{"compound": "MnP-type nickel monosilicide", "system": "biaxial ε_∥ = +1.6%, (001) plane", "method": "GGA-PBEsol", "total energy per atom referenced to zero strain [meV atom⁻¹]": 5.393, "average in-plane normal stress (+ tensile, − compressive) [GPa]": 4.555}
{"compound": "ordered ZrW0.5Mo0.5N2", "space_group": "Cm", "system": "biaxial ε_∥ = -0.5%, (001) plane", "method": "GGA-PBEsol", "volume per atom [Å³ per atom]": 10.8}
{"compound": "tetragonal lead titanate", "space_group": "P4mm", "system": "biaxial ε_∥ = -2%, (001) plane", "method": "r²SCAN", "theoretical energy gap [eV]": 2.18}
{"compound": "BaCu2O2", "space_group": "I41/amd", "system": "biaxial ε_∥ = -1.5%, (100) plane", "method": "mBJ", "theoretical energy gap [eV]": 1.52}